DFT results

r2SCAN predicts that Ag2Mg2Sr3P4 (P-3m1, No. 164) has an atomic volume of 23.3 A^3/atom.
r2SCAN predicts that Al2PtTi (P4/mmm, No. 123) has an atomic volume of 15.2 A^3/atom.
SevenNet-l3i5 (machine-learned potential) predicts that Ti2ZrHfO8 (P422, No. 89) has an atomic volume of 10.7 A^3/atom.
r2SCAN predicts that Ir3Pt4Cu (P4/mmm) has an atomic volume of 14.4 A^3/atom.